With MGGAC, we obtain for a (110)-oriented surface of Ca-Y-Ag compound Ca₂YAg (space group P4mm) (5.2 Å slab) a density of states within about 0.2 eV of the Fermi level of 0.860 states/eV per atom.

With r2SCAN meta-GGA, we obtain for the silver arsenide AgAs₂ (space group P2₁/c) a hole mass (harmonic mean over directions) of 0.405 m_e.

Experimentally, ScAg (Pm-3m) has a = 3.412 Å (CsCl type, 298 K). With r2SCAN meta-GGA, we obtain for B2 ScAg a lattice constant a of 3.417 Å, a density of 6.358 g/cm³, a mean distance to the nearest neighbour of 2.960 Å and a shortest distance between two atoms of 2.960 Å.

Calculations on the (11-20) surface of LaPtPdIn (space group R3m) (4.6 Å film) with DFT (PBEsol) yield a work function of 3.87 eV.

With r2SCAN meta-GGA, we obtain for the strontium calcium copper antimonide Sr₃CaCu₂Sb₂ (space group P4̄m2) a formation energy of -0.62 eV per atom.

Calculations on gallium-site boron in wurtzite gallium monophosphide (space group P6₃mc) (1-in-18 replacement) with MACE-MPA-0 (machine-learned potential) yield a substitution energy of 1.53 eV.

Calculations on a neutral oxygen vacancy defect (next to 1 Ge and 2 Si) in GeSiO₄ (space group P4̄2₁m) (cell size N_atoms = 24) with r2SCAN meta-GGA yield a mean outward shift of the defect site's first shell of neighbours of -0.043 Å and a largest shift of a host atom of 0.437 Å.

Calculations on CsRbNa₂SeS (space group Imm2) with DFT (PBEsol) yield a formation energy of -1.09 eV per atom.

With LAK, we obtain for the Cd-Ir-Rh-Al compound CdIrRhAl (space group F4̄3m) (remark: doubtful) a density of states within about 0.4 eV of the Fermi level of 0.317 states/eV per atom.

With PET-OMAD-S (machine-learned potential), we obtain for Ag substituting for Ti in Zr3Ti3NiSb2 (space group P31m) (1 in 9) a substitution energy of 0.62 eV.

Calculations on neutral antisite palladium on the silver sublattice in vanadium palladium silver sulfide V₂PdAgS₄ (space group P3̄m1) (32-atom host supercell, chemical potentials taken from the elemental phases) with optB88-vdW (remark: doubtful: it includes the strain energy of another functional's geometry) yield a formation energy of -0.25 eV.

Calculations on a two-dimensional crystal of Sr₂ZnO₂I₂ (space group I4/mmm) (3L) with HISS+SOC yield a mean electron effective mass of 0.38 electron masses.

Calculations on a (110) film of HfTiCu (about 11 Å thick) with optPBE-vdW yield a work function of 4.16 eV.

With DFT (PBEsol), we obtain for the calcium ruthenium phosphide CaRu₂P₂ (space group I4/mmm) a density of states within about 0.4 eV of the Fermi level of 0.319 states/eV per atom.

Calculations on the Hf-Pt-Ni-Zn compound HfPtNiZn (space group F4̄3m) with r2SCAN meta-GGA yield a density of states within about 0.4 eV of the Fermi level of 0.566 states/eV per atom.

Calculations on Ba substituting for Ti in tetragonal SrTiO3 (space group I4/mcm) (1 in 8) with MS1 (remark: doubtful: it includes the strain energy of another functional's geometry) yield a substitution energy of 10.12 eV.

Calculations on Cu3Si2 (space group R-3m) with PET-OMat-S (machine-learned potential) yield a formation energy of 0.07 eV per atom.

Calculations on cubic caesium silver iron chloride with r2SCAN meta-GGA (remark: not the ground state) yield a net magnetic moment of 0.50 μB per atom.

With r2SCAN meta-GGA, we obtain for a (100)-oriented surface of strontium manganese germanide SrMnGe (space group P4/nmm) (6.0 Å slab) a density of states within about 0.2 eV of the Fermi level of 0.445 states/eV per atom, a spin polarisation near the Fermi level of 20.81 % and a largest spin moment on one atom of 3.004 μB.

Calculations on the (10-10) surface of HfPdAs (space group P-62m) (23.0 Å film) with HSE06 hybrid DFT yield a work function of 3.95 eV.

Calculations on the (10-10) surface of Ti6CuGa2 (space group P-62m) (6.3 Å film) with HSEsol yield a computed band gap of 0.00 eV.

Calculations on a neutral germanium interstitial in Ge₂STe (space group R3m) (28-atom host supercell, chemical potentials taken from the elemental phases) with r2SCAN meta-GGA (remark: doubtful: it includes the strain energy of another functional's geometry) yield a formation energy of 2.47 eV.

Calculations on a (101̄1)-oriented surface of V-W compound V₇W₆ (space group R3̄m) (4.2 Å slab) with SG4 (remark: doubtful: it includes the strain energy of another functional's geometry) yield a surface energy of 3.37 J/m².

Calculations on a neutral gallium vacancy defect (site 2 of 3) in Ga₅AlP₂Sb₄ (space group P1) (24-atom host supercell, chemical potentials taken from the elemental phases) with r2SCAN meta-GGA yield a formation energy of 2.87 eV.

Calculations on Li₂Ba₂SbBi(112̄0) surface (space group P6̄m2) (12.3 Å slab) with r2SCAN+D4 (remark: doubtful: it includes the strain energy of another functional's geometry) yield a surface energy of 0.73 J/m².

Calculations on a (0001)-oriented surface of Rh-In compound Rh₃In₄ (space group R3̄m) (21.7 Å slab) with HSE06 hybrid DFT (remark: doubtful: it includes the strain energy of another functional's geometry) yield a surface energy of 1.07 J/m².

With vdW-DF3-opt1, we obtain for niobium-site tin in titanium tantalum niobium carbide TiTa₄NbC₆ (space group Pmm2) (1-in-4 replacement) a density of states within about 0.4 eV of the Fermi level of 0.320 states/eV per atom.

With r2SCAN meta-GGA, we obtain for a (0001)-oriented surface of Pt-In compound Pt₂In₃ (space group P3̄m1) (16.6 Å slab) (remark: doubtful) a work function of 4.16 eV.

Calculations on a neutral Al-on-Au antisite in HfAuAl (space group P-6m2) (36-atom cell, from the pure elements) with r2SCAN meta-GGA yield a formation energy of 0.45 eV.

Calculations on nickel-site manganese in barium nickel oxide Ba₃NiO₄ (space group R3̄c) (1-in-4 replacement) with r2SCAN meta-GGA yield a lattice constant a of 7.866 Å, a lattice constant c of 16.63 Å, a mean distance from the doped site to its 3 nearest neighbours of 1.911 Å and a change in volume per atom of 0.742 %.

Calculations on a (101)-oriented surface of Rh-Ni-Al compound Rh₂NiAl₃ (space group P4/mmm) (11.2 Å slab) with HISS yield a work function of 3.76 eV.

Calculations on TiCoPdGa (space group I-4m2) with BEEF-vdW yield a density of states within about 0.4 eV of the Fermi level of 0.643 states/eV per atom.